First-principles data

CdSe (cadmium selenide) (space group Fm3̄m), (001) biaxial strain, ε = -2%
functional: AM05
density of states within about 0.2 eV of the Fermi level: 0.248 states/eV per atom
mean Fermi velocity: 4.362 10⁵ m/s